{"compound": "monoclinic Ga4ZnAs4S", "space_group": "Cm, No. 8", "method": "r2SCAN", "mean atomic volume [Å3/atom]": 22.2}
{"compound": "rhombohedral Cu3Si2", "space_group": "R-3c, No. 167", "method": "r2SCAN", "mean atomic volume [Å3/atom]": 13.6}